DFT results

We ran r²SCAN+rVV10 on a surface Al atom (bonded to 4 O, and to Cl of the adsorbate; 1.5 Å below the adsorbate-free surface's top heavy atom) beside reacted HCl (split into Cl (on Al) and H (on O)) on a-Al2O3 functionalized with OH at 7.2 groups/nm² (surface coverage 0.90 nm⁻²) (remark: one small patch, and a learned potential made the glass; the surface is metastable, as it has a lower form; other products may be lower) and found that its minimum bond distance r_min(Al–O) is 1.77 Å, its longest Al–O bond is 2.08 Å and its d(Al–Cl_ads) is 2.15 Å.